r²SCAN0 gives ordered AlP0.25As0.75 (Pm) a theoretical direct band gap of 3.302 eV.

HSE06 predicts that molybdenum tungsten hydride (Mo2WH3) (Cmcm) has a formation enthalpy of 0.1 eV/atom.

r²SCAN+D3(BJ)-ATM gives CuBa2O2F (R-3m) (remark: doubtful) an orientationally averaged effective hole mass (harmonic average) of 5.637 m₀.

EAM (force field) predicts that the Zr-Pd-Cu-Al compound Zr2PdCu3Al2 (P3m1) (remark: without LO-TO splitting) has a top zone-centre optical mode of 291 cm⁻¹.

PET-OMat-S (machine-learned potential) predicts that MgLi2BrCl3 (Amm2) has a polycrystalline shear wave velocity of 2.237 km s⁻¹ and a θD^el of 268.4 K.

PBE0 gives CdZnS2 (P-4m2) a theoretical direct band gap of 3.123 eV.

PET-OMat-S (machine-learned potential) gives Ba2PdLi (R3m) (on the lattice of Ba2NiLi) (remark: without LO-TO splitting) a top zone-centre optical mode of 338 cm⁻¹.

HSEsol predicts that ordered In0.4Ga0.6Sb0.4As0.6 (Imm2) has a theoretical direct band gap of 0.348 eV and an orientationally averaged effective hole mass (harmonic average) of 0.068 m₀.

LDA predicts that zirconium zinc silicide (ZrZn2Si) (P4/mmm) has an electronic density of states near the Fermi level (within about 0.2 eV) of 0.287 states/eV per atom and an average vF of 7.610 10⁵ m/s.

AM05 gives WMoAl2 (Pm) an electronic density of states near the Fermi level (within about 0.2 eV) of 0.499 states/eV per atom.

r²SCAN predicts that Heusler GaMnCo2 (Fm-3m) (+1.6% uniaxial strain along [110]) has a calculated density of 8.738 g/cm³, an avg. NN distance rNN of 2.454 Å, a smallest first-neighbour distance of gallium of 2.453 Å, a longest Ga bond length in the first coordination shell of 2.476 Å and a mean ε_trans of -0.398 %.

SevenNet-0 (machine-learned potential) predicts that MgCuO2 (Cmme) (-3% uniaxial strain along [010]) (remark: without LO-TO splitting) has a top zone-centre optical mode of 555 cm⁻¹.

HSE06 predicts that the Hf-Pd-Cu-In compound HfPdCuIn (F-43m) (+4.5% biaxial strain in the (110) plane, other dimensions held) has a theoretical Eg of 0.0 eV.

r²SCAN predicts that wolframite-type MgWO4 (P2/c) (-0.8% biaxial strain in the (001) plane) has a static relative permittivity of 13. Measurements on unstrained MgWO4 (P2/c) find a static permittivity of 18 (298 K, eps22 component, 5-500 kHz).

r²SCAN predicts that RhB (P-6m2) has a bulk elastic modulus of 283 GPa.

r²SCAN+rVV10 gives the Sc-Hf-Zn-Sn compound ScHfZnSn (P4mm) a mean atomic volume of 20 Å³/atom.